1. clean W(110), reaction [S]* + Mo(NtBu)2(NMe2)2 → NMe2* + [S]Mo(NtBu)2(NMe2)* (Mo(NtBu)2(NMe2)2 = bis(tert-butylimido)bis(dimethylamido)molybdenum) at a full inhibitor layer of butanethiol (bound by BuSH → C4H9* + S* + ½ H2; 2.7 per nm²), A = 1.48 nm², P = 10 Pa: transition-state theory on optB88-vdW//r2SCAN+rVV10 (remark: not checked against measurements; an unconfirmed saddle; with estimated vibrations) log k (base 10, k in s⁻¹) for the surface reaction from the adsorbed state at 250 °C -5.1
2. a-Al2O3 with an OH site density of 7.2 sites/nm², reaction [C2H3O2]* + Ru(EtCp)2 → EtCp* + [C2H3O2]Ru(EtCp)* (Ru(EtCp)2 = bis(ethylcyclopentadienyl)ruthenium) at a full inhibitor layer of acetic acid (bound by AcOH + OH* → C2H3O2* + H2O; 5.4 per nm²), less one molecule per cell,, A = 1.11 nm², P = 10 Pa: transition-state theory on optB88-vdW//r2SCAN+rVV10 (remark: not checked against measurements; from a constrained structure, not a true saddle; one patch of a glass that a learned potential made; the reference layer relaxed to a lower form; the slab has a lower form; with estimated vibrations) log k (base 10, k in s⁻¹) for the surface reaction from the adsorbed state at 250 °C -28.6
3. a-Si3N4 slab terminated by NH2 (4.3 nm⁻²) and NH (4.3 nm⁻²), reaction N-H* + Ru(dmbd)(CO)3 → N-Ru(CO)3(dmbd·H)* (Ru(dmbd)(CO)3 = tricarbonyl(2,3-dimethylbutadiene)ruthenium), A = 1.16 nm², P = 10 Pa: transition-state theory on HSE06-D3(BJ)//r2SCAN+rVV10 (remark: r2SCAN+rVV10 missed its lab check on sticking probabilities; a lower path may exist; its edge-sharing tetrahedra may be unusually reactive; one patch of a glass that a learned potential made; the slab has a lower form; with estimated vibrations) log k (base 10, k in s⁻¹) for the surface reaction from the adsorbed state at 250 °C -4.3
4. bare TiN(100) slab, reaction [C5H4N]* + MoCl5 → Cl* + [C5H4N]MoCl4* at a full inhibitor layer of pyridine (bound by pyridine → C5H4N* + ½ H2; 4.5 per nm²), A = 1.78 nm², P = 10 Pa: transition-state theory on rev-vdW-DF2//r2SCAN+rVV10 (remark: not checked against measurements; a structure isn't fully relaxed; each molecule is taken to wait as the bound ion; from a constrained structure, not a true saddle; its electronic state is in doubt; the adsorbed precursor is ionized, so this holds only at about one per cell; with estimated vibrations) log k (base 10, k in s⁻¹) for the surface reaction from the adsorbed state at 400 °C -18.3